Compound, Symmetry, Case, Method, Remark, Magnetic moment per atom [μB/atom]
MnCoP, #62, "(010) face, 5.2 Å film", PBE, -, 1.02
Sr2VO4, -, "film with its surfaces parallel to the (001) planes, about 13 Å thick, with Pb for the outermost Sr", LDA, -, 0.11
VNbO4, #109, -, r2SCAN, -, 0.33
TiRuO4, #65, "(100) face, 9.7 Å film", PBEsol, -, 0.10
ordered TiCl1.5I1.5, #6, -, optB88-vdW, -, 0.00
L10-ordered MnGa, -, "(101) face, 6.5 Å film", PBEsol, -, 1.43
FeNiHfTiO6, R3, -, PBEsol, -, 0.60
Fe3Ni5B4, Pm, -, r2SCAN, -, 0.70
MnP-type chromium phosphide, -, "(001) face, 11.9 Å film", PBE, doubtful, 0.27
1T-Li2MnO2, -, "(0001) face, 5.2 Å film", PBE+U, -, 1.00
LiFe6Ge4, R-3m, -, PBEsol, doubtful, 0.84
KFe2As2, #139, "(101) face, 7.2 Å film", PBEsol, -, 0.66